1. Zr<sub>3</sub>S<sub>5</sub>Se (P3m1): rev-vdW-DF2 (remark: doubtful: the gap is so narrow that the bands may be crossed or inverted) calculated E<sub>gap</sub> 0.1 eV